Crystal; Symmetry; Case; Method; Result
monoclinic LiH2N; C2/c; atomically thin sheet, thickness of 3 layers; r2SCAN+D3(BJ); orientationally averaged effective hole mass (harmonic average) 0.986 mₑ
Hf3Ni2SiGe3; Cm; -; r2SCAN; "density ρ 10.59 g/cc; average nearest-neighbour interatomic distance 2.412 Å; length of lattice vector a 9.702 Å; unit-cell parameter b 4.013 Å; unit-cell edge length c 7.711 Å; conventional unit cell angle β 110.1 °"
tetragonal LaAu2Ge2; P4/nmm; neutral La_Au (5-fold site), 30-atom simulation cell; PBEsol; density of states within about 0.4 eV of the Fermi energy 0.386 states/eV per atom
hexagonal PuCl3; P63/m; La_Pu, site fraction 1/6; LDA+U; "total spin magnetic moment of the cell 25 Bohr magnetons; maximum atom-resolved spin moment 5.107 Bohr magnetons"